When a pair of neutral B and N atoms in vacuum (lowest electronic state found, head-on collision, by centre-of-mass energy) is calculated with scalar-relativistic Hartree-Fock (remark: not checked against measurements), the classical turning point at 1000 eV is 0.1893 Å and the classical turning point at 3000 eV is 0.0971 Å. We ran HSE06 on r2SCAN geometries on Ta-substituted InGaZnO₄ (R3m, 11.1% of the In sublattice, 1.4×10²¹ cm⁻³) (crystal with Ga and Zn in separate layers, periodic array of neutral dopants, at the undoped r2SCAN lattice, no spin-orbit coupling) (remark: this method missed its lab check; the mass is rough, as the band is strongly mixed) and found that its electron conductivity effective mass is 0.899 m0 and its Drude plasma frequency is 2.04 eV. We ran transition-state theory with Eckart tunneling on PBE0-D3(BJ)//ωB97X-D3(BJ) on the gas-phase ligand exchange Si(CH3)3(N(CH3)2) + Si2H6 → SiH(CH3)3 + CH3N(CH3)SiH2SiH3 (remark: not checked against measurements) and found that its log10 rate constant (cm3 molecule-1 s-1, 100 °C, high-P limit) is -31.6, its log10 rate constant (cm3 molecule-1 s-1, 200 °C, high-P limit) is -28.3, its log10 rate constant (cm3 molecule-1 s-1, 300 °C, high-P limit) is -26.1 and its log10 rate constant (cm3 molecule-1 s-1, 400 °C, high-P limit) is -24.5. We ran HSE06 on boron at an interstitial site (Bᵢ) in HfSiO₄ (hafnium silicate) (space group I4₁/amd, No. 141) and found that its d_min(B–O), q = +3 is 1.47 Å, its d_min(B–O), q = +1 is 1.40 Å, its d_min(B–O), q = -1 is 1.34 Å, its d_min(B–O), q = -2 is 1.43 Å and its d_min(B–O), q = -3 is 1.46 Å. When a Ga atom (bonded to 4 O at 1.85 to 1.89 Å) (the lower in coupling of 2 such) in non-crystalline Ga₂O₃ (defect-free, quenched sample 1) is calculated with r2SCAN with semicore states (remark: such values missed their lab check; a learned potential made the glass), the NQCC C_Q for Ga-71 is -13.5 MHz. When the etch step (*O)3Si(OH) + HF(g) → (*O)2SiF(OH) + *OH (HF breaking the Si-O back bond) on amorphous SiO₂ surface bearing 1.4 free OH groups per square nanometer (at the Si that starts bonded to O at 1.62, O at 1.63, O at 1.65 and O at 1.66 Å, whose 1.66 Å bond breaks, 1.45 nm² cell) is calculated with HSE06-D3(BJ)//r2SCAN+rVV10 with a CCSD(T) cluster correction (remark: not checked against measurements; one patch of a glass that a learned potential made; one site of one small amorphous model; the surface is metastable, as it has a lower form), the pre-reaction adsorption energy (negative = favorable) is -0.34 eV and the energy of the product state with respect to the non-interacting reactants is -1.93 eV. We ran r2SCAN on vacancy-assisted nickel migration in W₂C (ditungsten carbide) (space group P-31m, No. 162) (on W's site, paired with a vacancy of W) (remark: this method missed its lab check) and found that its extrinsic diffusion activation energy (fixed vacancy concentration) is 2.53 eV. We ran r2SCAN on an O atom (neighbours Ga at 1.82 Å (which has 4 O), Ga at 1.87 Å (4 O), Zn at 1.93 Å (4 O); 3.18 Å from the defect) at an O vacancy holding two H (charge 0; as two H on metals; the missing O was bonded to 3 Ga; nearest metals Ga at 1.6 Å, Ga at 2.0 Å, Ga at 2.1 Å, Ga at 3.5 Å and Ga at 3.5 Å) in a-Ga-Zn-O (cation ratio Ga:Zn = 5:1) (remark: such values missed their lab check; a learned potential made the glass) and found that its C_Q(¹⁷O) is 5.92 MHz and its asymmetry parameter of the nuclear quadrupole interaction is 0.32. We ran rev-vdW-DF2 on the surface step CH₃CO* + O* → CH₂CO* + OH* on the (0001) face of ruthenium (remark: this method missed its lab check; the barrier may be too low, as DFT didn't follow the whole path) and found that its energy barrier measured from the isolated adsorbed reactants is 1.41 eV. We ran LDA on polar orthorhombic (Pca21) ZrO₂ with Mg on 3.12% of the cation sites and compensating vacancies on 1.56% of the O sites ((001) film at +3% biaxial strain, one quasi-random Zr31MgO63 cell, single domain, axis 1 the long one and 3 along the polarization as counted from fluorite) (remark: not checked against measurements) and found that its stiffness matrix element C44 is 74 GPa, its stiffness matrix element C55 is 60 GPa and its stiffness matrix element C66 is 89 GPa. When the gas-phase dissociative ionization e⁻ + WCp2H → WCpH⁺ + Cp + 2 e⁻ is calculated with ωB97M-V//ωB97X-D3(BJ) (remark: not checked against measurements), the 0 K thermochemical limit for the reaction is 11.72 eV. We ran ωB97X-D3(BJ) on gaseous Hhfac (Hhfac: hexafluoroacetylacetone (enol), hfac: hexafluoroacetylacetonate) and found that its electric dipole moment is 0.63 D. We ran LAK on r2SCAN geometries on an In atom (neighbours O at 2.10, 2.11, 2.11, 2.19 and 2.21 Å; nearest metal Ga at 3.12 Å; 5.01 Å from the defect) at an O vacancy (charge +1; the missing O was bonded to 3 In and 1 Ga; nearest metals In at 1.7 Å, Ga at 2.0 Å, In at 2.5 Å, In at 2.5 Å and Zn at 3.3 Å) in reduced-density amorphous InGaZnO₄ (ρ = 5.53 g cm⁻³) (remark: a learned potential made the glass; this form is never the stable one in HSE06) and found that its l = 0 component of the spin population in the atom's PAW augmentation sphere is 0.005 electrons, its np↑ − np↓ within the atomic PAW sphere is 0.002 electrons and its nd↑ − nd↓ in the atom's PAW sphere is 0.001 electrons. When EtOH adsorbed on bare MgO(100) (coverage 0.71 per nm², intact) is calculated with rev-vdW-DF2//r2SCAN+rVV10, the adsorption energy (negative if bound) is -0.66 eV. When a pair of neutral Li and Mo atoms in vacuum (lowest electronic state found, relative to the separate atoms) is calculated with scalar-relativistic CCSD(T) (remark: not checked against measurements), the interaction potential at an internuclear distance of 0.1 Å is 8638.4 eV, the interaction potential at an internuclear distance of 0.125 Å is 5963.3 eV, the interaction potential at an internuclear distance of 0.15 Å is 4313.5 eV, the interaction potential at an internuclear distance of 0.2 Å is 2514.8 eV, the interaction potential at an internuclear distance of 0.25 Å is 1632.7 eV and the interaction potential at an internuclear distance of 0.3 Å is 1124.9 eV. We ran r2SCAN molecular dynamics on a primary C recoil in C (carbon) (space group Fd-3m, No. 227) (bonded to 4 C, 184-atom cell at 0 K, kicked along [0.69 1 -0.38], 54° from pointing at a bonded neighbour, on a line that passes 0.8 Å from the C atom 4.3 Å ahead) and found that its maximum excursion d_max of the primary knock-on atom (PKA) following a recoil of 42.8 eV is 3.38 Å, its maximum excursion d_max of the primary knock-on atom (PKA) following a recoil of 46.9 eV is 4.03 Å and its maximum excursion d_max of the primary knock-on atom (PKA) following a recoil of 51.4 eV is 4.28 Å. When the gas-phase reaction SiH2(CH3)2 → C2H6 + SiH2 is calculated with ωB97M-V//PBE0-D3(BJ) (remark: not checked against measurements), the reaction enthalpy at 298 K is 270.5 kJ mol⁻¹. When ZrO₂ (polar orthorhombic, Pca2_1) co-doped with La on 3.12% and Ga on 3.12% of cation sites, with charge-compensating vacancies on 1.56% of the O sublattice (stress-free, one quasi-random Zr30LaGaO63 cell) is calculated with r2SCAN+rVV10, the crystal density is 6.037 g/cc and the effective polar vibrational mode frequency is 300 cm-1. When a Ga atom (bonded to 4 O; 2.72 Å from the defect) at interstitial H (charge -1; as H on metal; nearest metals In at 1.8 Å, Ga at 2.7 Å, Ga at 2.7 Å, Zn at 2.8 Å and Zn at 2.9 Å) in amorphous In-Ga-Zn oxide (In:Ga:Zn = 1:3:2) is calculated with HSE06 on r2SCAN geometries (remark: such values missed their lab check; a learned potential made the glass; usually not the lowest form at this charge), the NQCC C_Q for Ga-71 is -19.4 MHz. When *CH₂CC → *CHCC + *H on NiSi₂(111) (Si-terminated) is calculated with rev-vdW-DF2 (remark: this method missed its lab check), the forward activation barrier from the adsorbed reactant is 1.60 eV. When As on S's site in 2H-MoS2 (space group P63/mmc) (in the growth that favours it most, with chemical potentials relative to the elements of -0.19 eV for As and -1.23 eV for S) is calculated with r2SCAN+rVV10 with HSE06 band edges + a hydrogenic model with r2SCAN's band mass (remark: not checked against measurements), the formation energy in the 0 charge state with the Fermi level at the valence band maximum is 1.00 eV. We ran r2SCAN+rVV10 on the reaction Ru(EtCp)2 → C14H17Ru* + H* (by C-H scission; Ru(EtCp)2 = bis(ethylcyclopentadienyl)ruthenium) at a full inhibitor layer of bis(dimethylamino)dimethylsilane (bound by SiMe2(NMe2)2 → SiC6H17N2* + ½ H2; 2.0 per nm²), less one molecule per cell, on clean Mo(110) surface (1.54 nm² cell) (remark: not checked against measurements; the inhibitors move aside, over an unknown barrier) and found that its ΔE, separated reactants → adsorbed products is -2.30 eV. When a free-standing [100] NW (diameter 0.79 nm) of Ta (tantalum) (space group Im-3m, No. 229) (9 atoms per repeat, 300 K, current along the wire) is calculated with RPBE on rescaled r2SCAN geometries (remark: not checked against measurements; functionals differ widely on its moments; its moments gain little, and may vanish with more k-points), the ballistic conductance at E − EF = -0.2 eV is 10.5 G₀, the ballistic conductance at E − EF = -0.1 eV is 12.2 G₀, the ballistic conductance at E − EF = +0.1 eV is 9.35 G₀ and the ballistic conductance at E − EF = +0.2 eV is 9.58 G₀. We ran r2SCAN+rVV10 on a surface Ir atom (bonded to 2 H and 9 Ir; 0.1 Å above the adsorbate-free surface's top heavy atom) beside reacted H2 (split into 2 × H (on Ir)) on clean Ir(111) surface (coverage 0.98 per nm²) (remark: other products may be lower) and found that its shortest Ir–H bond is 1.86 Å, its longest Ir–H bond length is 1.87 Å, its shortest Ir–Ir bond length is 2.70 Å and its d_max(Ir–Ir) is 2.80 Å.